Compound & Method & Remark & Thermodynamic energy threshold E_thr at 0 K [eV] \\
\hline
gas-phase dissociative electron attachment e⁻ + Zr(vinyl)4 → Zr(vinyl)3 + C2H3⁻ & r2SCAN-D4//ωB97X-D3(BJ) & not checked against measurements & 2.54 \\
dissociative electron attachment to gas-phase ZrCl₄(NH₃) yielding Cl⁻ and ZrCl₃(NH₃) & PBE0-D3(BJ)//ωB97X-D3(BJ) & not checked against measurements & 1.21 \\